formula & symmetry & method & lowest optical phonon at Γ (negative if imaginary) by a learned potential [cm⁻¹] & highest phonon at Γ without the LO shift by a learned potential [cm⁻¹] & lowest phonon among the waves that double the cell (negative if imaginary) by a learned potential [cm⁻¹] & most imaginary phonon (negative, or 0 if there is none) by a learned potential [cm⁻¹] & top of the phonon spectrum by a learned potential [cm⁻¹] \\
\hline
BaSrSnO4 & #107 & a learned potential, harmonic, on a structure that the potential relaxed and DFT didn't & 91 & 684 & -40 & -40 & 786 \\